Computed values

oxygen-vacancy–hydrogen complex near the interface of Al$_2$SiO$_5$-capped GaN(0001), 1.1 Å into the amorphous Al2SiO5 from interface 2, the N face, (000-1), of GaN against Al2SiO5 by TASK (remark: one site in one model; shallow levels aren't counted; the passivant doesn't stay bonded at the defect; includes a wider rearrangement of the stack; its depth differs with its charge) => stable charge with the Fermi level at the VBM of GaN 3 e, stable charge with the Fermi level at the CBM of GaN 1 e
O vacancy with 2 H atoms added near the interface between HfO$_2$ and GaN(0001), 0.8 Å into the amorphous HfO2 from interface 1, the Ga face, (0001), of GaN against HfO2 by DFT-HSE06 (remark: one site in one model; shallow levels aren't counted; the passivant doesn't stay bonded at the defect; includes a wider rearrangement of the stack) => stable charge with the Fermi level at the VBM of GaN 4 e, stable charge with the Fermi level at the CBM of GaN 0.00 e
V_O defect in the interface region of SiO$_2$ on GaN(1$\bar{1}$00), 5.4 Å into the amorphous SiO2 from interface 1, at a site bonded to 2 Si by DFT-r2SCAN (remark: one site in one model; shallow levels aren't counted) => stable charge with the Fermi level at the VBM of GaN 2 e, stable charge with the Fermi level at the CBM of GaN 0.00 e
Fe at the Ga site near the Si$_3$N$_4$-on-GaN polar-face interfaces, 3.2 Å into the GaN from interface 1, the Ga face, (0001), of GaN against Si3N4 by DFT-HSE06 (remark: one site in one model; shallow levels aren't counted) => stable charge with the Fermi level at the VBM of GaN 0.00 e, stable charge with the Fermi level at the CBM of GaN -1 e